The (111) facet of GaAgY2 (space group Fm-3m, no. 225) was studied in r²SCAN, where its work function equals 3.10 eV.
Within r²SCAN, the (0001) facet of Nb3CsO6 (space group P6_3/mcm, no. 193) is found to have an ionization energy of 2.02 eV.